Calculated properties

We ran ωB97M-V/SMD//B3LYP-D4 on the second transition state in the aqueous cleavage of the Y-O bond of Y(OH)2(H2O)-OSi(OH)3 (a cluster model of a silicate of Y) by H2O2 (keeping its O-O bond) (3 further explicit waters, etchant at 1 mol/L, a path on which the metal first binds the new group; at this point: Y-O breaks) and found that its Wiberg bond index of the Y–O bond to the leaving group is 0.11, its IAO atomic charge at the Y centre is 1.42 e and its leaving O atom charge (IAO) is -1.05 e.